Q: What does r2SCAN+rVV10 give for rhombohedral InNd2Te (R-3m, No. 166)?
A: The formation enthalpy is -1.11 eV per atom.

Q: What does r²SCAN give for tetragonal Fe7Mn (I4/mmm, No. 139)?
A: The formation enthalpy is 0.06 eV per atom.

Q: What does r2SCANh give for triclinic AlSc6Bi17O36 (P1, No. 1)?
A: The formation enthalpy is -1.92 eV per atom.

Q: What does HSEsol give for monoclinic Ti7Ba16SiSe32 (Cm, No. 8)?
A: The formation enthalpy is -1.88 eV per atom.